First-principles data

Rh2Sn3Pb (Fmm2) by LAK (remark: doubtful: it includes the strain energy of another functional's geometry) => ΔH_mix relative to RhSn2 (I4/mcm) and RhPb2 (I4/mcm) 20.64 meV atom⁻¹
NbCr2Se2S4 (Cm, #8) by r²SCAN+rVV10 => total magnetic moment per atom 0.6 μB per atom
pyrochlore calcium pyrotantalate, calcium-site sodium (Na(Ca)), 1 of 8 replaced by r²SCAN => total magnetization of the cell 1 Bohr magnetons, largest local magnetic moment (spin contribution) 0.417 Bohr magnetons
(0001)-oriented Ni3Au2In2 surface (R-3m, #166), 13.3 Å thick by r²SCAN => mean nearest-neighbor separation 2.547 Å, height difference between the highest and lowest nuclei in the film 11.74 Å, shortest nearest-neighbor distance 2.530 Å